Simulation summary

amorphous TiBiOx (Ti:Bi = 82:18) / r²SCAN+rVV10 (remark: a learned potential made the glass; this method failed its lab check; its conductivities tend to be low) / Allen–Feldman thermal conductivity κAF at T = 100 K: 0.433 W/(m·K) / Allen–Feldman thermal conductivity κAF at T = 150 K: 0.649 W/(m·K) / Allen–Feldman thermal conductivity κAF at T = 200 K: 0.809 W/(m·K) / Allen–Feldman thermal conductivity κAF at T = 250 K: 0.923 W/(m·K) / Allen–Feldman thermal conductivity κAF at T = 400 K: 1.11 W/(m·K) / Allen–Feldman thermal conductivity κAF at T = 500 K: 1.16 W/(m·K)
amorphous Ge–As–Te (33 at.% Ge, 9 at.% As and 58 at.% Te) / r²SCAN+rVV10 (remark: a learned potential made the glass; this method failed its lab check; its conductivities tend to be low) / Allen–Feldman thermal conductivity κAF at T = 600 K: 0.145 W/(m·K)
amorphous Si0.5Ba0.25P0.25Ox / r²SCAN+rVV10 (remark: a learned potential made the glass; this method failed its lab check; its conductivities tend to be low) / Allen–Feldman thermal conductivity κAF at T = 100 K: 0.295 W/(m·K) / Allen–Feldman thermal conductivity κAF at T = 150 K: 0.373 W/(m·K) / Allen–Feldman thermal conductivity κAF at T = 200 K: 0.429 W/(m·K) / Allen–Feldman thermal conductivity κAF at T = 250 K: 0.470 W/(m·K) / Allen–Feldman thermal conductivity κAF at T = 400 K: 0.550 W/(m·K) / Allen–Feldman thermal conductivity κAF at T = 500 K: 0.581 W/(m·K)
amorphous SiCNH (atomic ratio Si:C:N:H = 48:18:6:28, ρ = 1.951 g/cm³) / r²SCAN+rVV10 (remark: a learned potential made the glass; the alloy has partly unmixed; this method failed its lab check; its conductivities tend to be low) / Allen–Feldman thermal conductivity κAF at T = 100 K: 0.283 W/(m·K) / Allen–Feldman thermal conductivity κAF at T = 150 K: 0.385 W/(m·K) / Allen–Feldman thermal conductivity κAF at T = 200 K: 0.449 W/(m·K) / Allen–Feldman thermal conductivity κAF at T = 250 K: 0.490 W/(m·K) / Allen–Feldman thermal conductivity κAF at T = 400 K: 0.551 W/(m·K) / Allen–Feldman thermal conductivity κAF at T = 500 K: 0.569 W/(m·K)
amorphous Si-Zr-O-N (cation ratio Si:Zr = 75:25, N/(N+O) = 0.4) / r²SCAN+rVV10 (remark: a learned potential made the glass; this method failed its lab check; its conductivities tend to be low) / Allen–Feldman thermal conductivity κAF at T = 100 K: 0.411 W/(m·K) / Allen–Feldman thermal conductivity κAF at T = 150 K: 0.590 W/(m·K) / Allen–Feldman thermal conductivity κAF at T = 200 K: 0.720 W/(m·K) / Allen–Feldman thermal conductivity κAF at T = 250 K: 0.818 W/(m·K) / Allen–Feldman thermal conductivity κAF at T = 400 K: 0.995 W/(m·K) / Allen–Feldman thermal conductivity κAF at T = 500 K: 1.06 W/(m·K)
amorphous Ga0.52Ge0.28Si0.2Ox / r²SCAN+rVV10 (remark: a learned potential made the glass; this method failed its lab check; its conductivities tend to be low) / Allen–Feldman thermal conductivity κAF at T = 100 K: 0.395 W/(m·K) / Allen–Feldman thermal conductivity κAF at T = 150 K: 0.512 W/(m·K) / Allen–Feldman thermal conductivity κAF at T = 200 K: 0.586 W/(m·K) / Allen–Feldman thermal conductivity κAF at T = 250 K: 0.636 W/(m·K) / Allen–Feldman thermal conductivity κAF at T = 400 K: 0.719 W/(m·K) / Allen–Feldman thermal conductivity κAF at T = 500 K: 0.745 W/(m·K)
amorphous As–Sb–Te–Se (12 at.% As, 31 at.% Sb, 5 at.% Te and 52 at.% Se) / r²SCAN+rVV10 (remark: a learned potential made the glass; this method failed its lab check; its conductivities tend to be low) / Allen–Feldman thermal conductivity κAF at T = 600 K: 0.165 W/(m·K)
amorphous Ge–Sb–Te–Se (23 at.% Ge, 18 at.% Sb, 18 at.% Te and 41 at.% Se) / r²SCAN+rVV10 (remark: a learned potential made the glass; this method failed its lab check; its conductivities tend to be low) / Allen–Feldman thermal conductivity κAF at T = 100 K: 0.142 W/(m·K) / Allen–Feldman thermal conductivity κAF at T = 150 K: 0.150 W/(m·K) / Allen–Feldman thermal conductivity κAF at T = 200 K: 0.153 W/(m·K) / Allen–Feldman thermal conductivity κAF at T = 250 K: 0.154 W/(m·K) / Allen–Feldman thermal conductivity κAF at T = 400 K: 0.156 W/(m·K) / Allen–Feldman thermal conductivity κAF at T = 500 K: 0.156 W/(m·K)